Simulation summary

Calculations on the band of the antisymmetric Si-H stretch of SiH2 bonded to C and Si (one mode per cell) at the reacting site after the step Si2H6(g) → Si2H5* + H* (at the two atoms of one dimer (bare Si and bare C)) on adsorbate-free Si(001)-(2x1) (in-plane cell area of 2.4 nm²) with r²SCAN+rVV10 (remark: the product may have lower forms) yield a harmonic wavenumber of 2185 cm-1, an anharmonic wavenumber (Morse estimate) of 2106 cm-1 and a harmonic wavenumber with D in place of H of 1579 cm-1.
With rev-vdW-DF2, we obtain for the band of the O-H stretch of hydrogen-bonded OH bonded to Si (the lower in wavenumber of 2 such; one mode per cell) at the reacting site after the step O-H* + SiH3(NiPr2) → O-SiH3* + HNiPr2 on amorphous SiO2 surface with 4.1 OH groups per nm² (in-plane cell area of 1.5 nm²) (remark: such values missed their lab check in r2SCAN+rVV10; one small patch, and a learned potential made the glass; the product may have lower forms) a harmonic wavenumber of 3283 cm-1.
With r2SCAN, we obtain for a pair made of a nitrogen-for-carbon substitution and a carbon antisite on the silicon site (N_{C}–C_{Si}) in 4H-silicon carbide (4H polytype, charge +1, Cs symmetry, local vibrational mode: the 3rd highest of 3, mostly of atoms other than the defect's C and N, in a phonon gap) (remark: its lab check passed, but had no case like this) a harmonic wavenumber of 646 cm-1.
Calculations on the band of the antisymmetric C-H stretch of CH3 bonded to N (the 3rd highest in wavenumber of 3 such; 4 modes per cell) at the reacting site after the step N-H* + HfCp(NMe2)3 → N-Hf(C5H5)(NMe2)2* + HNMe2 on β-Si3N4(0001) with 6.0 NH2 and 6.0 NH per nm² (1.5 nm² cell) with PBEsol (remark: such values missed their lab check in r2SCAN+rVV10; the product may have lower forms) yield a harmonic wavenumber (intensity-weighted mean) of 2889 cm-1.
With RPBE at r²SCAN's lattice, we obtain for the hydrogen interstitial (H_{i}) in gallium nitride (charge +1, C3v symmetry, local vibrational mode: the 2nd highest of 2, mostly of atoms other than the defect's H, 2-fold degenerate, in a phonon gap) (remark: its lab check passed, but had no case like this) a harmonic wavenumber of 500 cm-1.
With PBEsol at r²SCAN's lattice, we obtain for a pair made of a boron-for-magnesium substitution and a boron-for-magnesium substitution (B_{Mg}–B_{Mg}) in magnesium oxide (charge 0, C2 symmetry, local vibrational mode: the 3rd highest of 6, shared by the defect's B and B) (remark: its lab check passed, but had no case like this; the structure may be metastable in r2SCAN) a harmonic wavenumber of 824 cm-1.
Calculations on a pair made of a tin-for-hafnium substitution and a silicon-for-hafnium substitution (Sn_{Hf}–Si_{Hf}) in monoclinic hafnium oxide (P2_1/c, #14) (charge 0, C1 symmetry, local vibrational mode: the highest of 3, mainly a stretch of O-Si) with PBEsol at r²SCAN's lattice (remark: its lab check passed, but had no case like this) yield a harmonic wavenumber of 846 cm-1.
With ωB97X-D3(BJ), we obtain for gaseous IrBr3⁺ (quartet, cation of: iridium tribromide) (remark: a ground state's spin is unsure) a harmonic wavenumber (mode 1 of 6 in ascending order) of 50 cm-1, a harmonic wavenumber (mode 2 of 6 in ascending order) of 71 cm-1, a harmonic wavenumber (mode 3 of 6 in ascending order) of 75 cm-1, a harmonic wavenumber (mode 4 of 6 in ascending order) of 287 cm-1, a harmonic wavenumber (mode 5 of 6 in ascending order) of 337 cm-1 and a harmonic wavenumber (mode 6 of 6 in ascending order) of 344 cm-1.
With ωB97X-D3(BJ), we obtain for gaseous MgI(OH)⁻ (doublet, anion of: hydroxoiodomagnesium) a harmonic wavenumber (mode 1 of 6 in ascending order) of 104 cm-1, a harmonic wavenumber (mode 2 of 6 in ascending order) of 239 cm-1, a harmonic wavenumber (mode 3 of 6 in ascending order) of 288 cm-1, a harmonic wavenumber (mode 4 of 6 in ascending order) of 488 cm-1, a harmonic wavenumber (mode 5 of 6 in ascending order) of 625 cm-1 and a harmonic wavenumber (mode 6 of 6 in ascending order) of 3922 cm-1.
Calculations on the band of the rock of GeH2 bonded to two Ge (one mode per cell) at the reacting site before the step H* + H* → H2(g) (with both atoms from the first of two neighbouring top atoms that aren't dimerised (GeH-H and GeH-H); each site atom also has an outer H) on H-passivated Ge(001)-2×1 (in-plane cell area of 2.6 nm²) with r²SCAN+rVV10 yield a harmonic wavenumber of 324 cm-1 and a harmonic wavenumber with D in place of H of 240 cm-1.
Calculations on gaseous TiClBr2⁻ (triplet, anion of: dibromochlorotitanium) with ωB97X-D3(BJ) yield a harmonic wavenumber (mode 1 of 6 in ascending order) of 59 cm-1, a harmonic wavenumber (mode 2 of 6 in ascending order) of 67 cm-1, a harmonic wavenumber (mode 3 of 6 in ascending order) of 90 cm-1, a harmonic wavenumber (mode 4 of 6 in ascending order) of 208 cm-1, a harmonic wavenumber (mode 5 of 6 in ascending order) of 292 cm-1 and a harmonic wavenumber (mode 6 of 6 in ascending order) of 382 cm-1.
Calculations on gaseous SiF2I⁺ (singlet, cation of: difluoroiodosilyl radical) with ωB97X-D3(BJ) yield a harmonic wavenumber (mode 1 of 6 in ascending order) of 183 cm-1, a harmonic wavenumber (mode 2 of 6 in ascending order) of 255 cm-1, a harmonic wavenumber (mode 3 of 6 in ascending order) of 278 cm-1, a harmonic wavenumber (mode 4 of 6 in ascending order) of 452 cm-1, a harmonic wavenumber (mode 5 of 6 in ascending order) of 996 cm-1 and a harmonic wavenumber (mode 6 of 6 in ascending order) of 1116 cm-1.
Calculations on the band of the bend of OH bonded to three In (the higher in wavenumber of 2 such; 3 modes per cell) on hydroxylated (111) surface of bixbyite In2O3 with a bridging OH density of 3.4 nm⁻² (in-plane cell area of 1.8 nm²) with r²SCAN+rVV10 (remark: such values missed their lab check in r2SCAN+rVV10) yield a harmonic wavenumber (intensity-weighted mean) of 647 cm-1 and a harmonic wavenumber with D in place of H of 491 cm-1.
Calculations on the band of the rock of NH2 bonded to Al (mixed with the torsion of NH2 bonded to Al; the 2nd highest in wavenumber of 3 such; 2 modes per cell) on AlN(0001) with a full mixed monolayer on the first-layer Al atoms (75% NH2, 25% NH3) (in-plane cell area of 1.0 nm²) with rev-vdW-DF2 (remark: the slab has an unscreened polarization field) yield a harmonic wavenumber (intensity-weighted mean) of 759 cm-1.
With ωB97X-D3(BJ), we obtain for gaseous IrOF⁺ (doublet, cation of: fluorooxoiridium) a harmonic wavenumber (mode 1 of 3 in ascending order) of 66 cm-1, a harmonic wavenumber (mode 2 of 3 in ascending order) of 818 cm-1 and a harmonic wavenumber (mode 3 of 3 in ascending order) of 1192 cm-1.
Calculations on the band of the antisymmetric Si-H stretch of SiH3 bonded to Si (one mode per cell) at the reacting site after the step SiH4(g) → SiH3* + H* (at the two atoms of one dimer (bare Si and bare Si)) on clean Si0.75Ge0.25(001)-2×1 (in-plane cell area of 2.4 nm²) with rev-vdW-DF2 (remark: the product may have lower forms) yield a harmonic wavenumber of 2146 cm-1.